tetragonal TaPdGe (space group P4/nmm, #129) by GGA-PBEsol → heat of formation -0.2 eV atom⁻¹
orthorhombic PbZnSSe (space group Amm2, #38) by rev-vdW-DF2 → heat of formation -0.4 eV atom⁻¹
cubic hafnium dioxide (space group Fm-3m, #225) by SCAN (remark: doubtful: it includes the strain energy of another functional's geometry) → heat of formation -3.8 eV atom⁻¹; vs experimental value: HfO2 (monoclinic, P21/c): formation enthalpy -1113 kJ/mol (298 K)
orthorhombic ScTaB₄ (space group Pmmm, #47) by DFT-LDA (remark: doubtful: it includes the strain energy of another functional's geometry) → heat of formation -1.0 eV atom⁻¹
monoclinic CoNi₄Si₁₀ (space group C2/m, #12) by GGA-PBE (remark: doubtful: it includes the strain energy of another functional's geometry) → heat of formation -0.4 eV atom⁻¹
monoclinic Zr₈C₃N₅ (space group C2/m, #12), C2/m-ordered, unlike-pair fraction 54% by RPBE (remark: doubtful: it includes the strain energy of another functional's geometry) → heat of formation -1.4 eV atom⁻¹
Cu3PSb (space group P-6m2) by rev-vdW-DF2 (remark: doubtful: it includes the strain energy of another functional's geometry) → heat of formation 0.2 eV atom⁻¹
orthorhombic NiCoB₂ (space group Pmn2₁, #31) by GGA-PBE → heat of formation -0.3 eV atom⁻¹
trigonal WMo₂N₃ (space group P-3m1, #164) by SevenNet-0 (machine-learned potential) → heat of formation -0.4 eV atom⁻¹
tetragonal La₂RhZn (space group P4/mmm, #123) by PET-OMat-S (machine-learned potential) → heat of formation -0.5 eV atom⁻¹
monoclinic Ir₃AgCu₄Al₈ (space group Cm, #8) by GGA-PBE → heat of formation -0.4 eV atom⁻¹
GeZrN2 (space group P-6m2) by DFT-LDA → heat of formation -0.7 eV atom⁻¹
monoclinic SnSiGe₂O₈ (space group C2/m, #12), C2/m-ordered, unlike-pair fraction 33% by GGA-PBE → heat of formation -1.8 eV atom⁻¹
rhombohedral CdTiO₃ (cadmium metatitanate) (space group R32, #155) by GGA-PBEsol → heat of formation -2.3 eV atom⁻¹; vs experimental value: CdTiO3 (phase not stated): formation enthalpy -1231 kJ/mol, or -2.5513 eV/atom (298 K)
monoclinic TaNbC (space group Pm, #6) by GGA-PBEsol (remark: doubtful: it includes the strain energy of another functional's geometry) → heat of formation -0.6 eV atom⁻¹
IrBC (space group P63mc) by GGA-PBEsol (remark: doubtful: it includes the strain energy of another functional's geometry) → heat of formation 0.4 eV atom⁻¹
orthorhombic ScTaIn₂As₂ (space group F222, #22) by DFT-LDA → heat of formation -0.3 eV atom⁻¹
tetragonal TiMn₄Al₈ (space group I4/mmm, #139) by BLYP → heat of formation -0.3 eV atom⁻¹
tetragonal PbP (space group P4/mmm, #123) by MACE-MPA-0 (machine-learned potential) → heat of formation 0.6 eV atom⁻¹
trigonal Mg₃Hg₂ZnSe₆ (space group P3m1, #156) by rVV10+SOC → heat of formation -0.8 eV atom⁻¹
tetragonal NaScRu₂O₆ (space group I-42m, #121) by SevenNet-l3i5 (machine-learned potential) → heat of formation -1.5 eV atom⁻¹
trigonal ordered Mg₀.₅Zn₀.₅O (space group P3m1, #156), P3m1-ordered, unlike-pair fraction 38% by GGA-PBEsol → heat of formation -2.1 eV atom⁻¹
Sn6SeTe5 (space group P2/m) by GGA-PBEsol → heat of formation -0.3 eV atom⁻¹
monoclinic HfZrNb₂O₈ (space group Cm, #8) by GGA-PBE → heat of formation -3.0 eV atom⁻¹
orthorhombic K₂AgVSe₄ (space group Fddd, #70) by AM05 → heat of formation -0.8 eV atom⁻¹
orthorhombic RuPbS₄ (space group Cmmm, #65) by PET-OMat-S (machine-learned potential) → heat of formation 0.0 eV atom⁻¹
cubic SCl₆ (sulfur hexachloride) (space group Im-3m, #229) by DFT-LDA (remark: doubtful: it includes the strain energy of another functional's geometry) → heat of formation -0.2 eV atom⁻¹
tetragonal Sr₂FeCoO₆ (space group P4/mmm, #123) by GGA-PBE (remark: doubtful: it includes the strain energy of another functional's geometry) → heat of formation -2.1 eV atom⁻¹
trigonal CdHgSTe (space group P3m1, #156) by GGA-PBE → heat of formation -0.3 eV atom⁻¹
tetragonal ZrGeO₄ (zirconium orthogermanate) (space group P-42₁m, #113) by GGA-PBEsol (remark: doubtful: it includes the strain energy of another functional's geometry) → heat of formation -2.5 eV atom⁻¹
Sr2HfTiO6 (space group P4/mbm) by GGA-PBEsol → heat of formation -3.3 eV atom⁻¹
orthorhombic InGa₅PSb₅ (space group Pmm2, #25) by GGA-PBEsol → heat of formation -0.1 eV atom⁻¹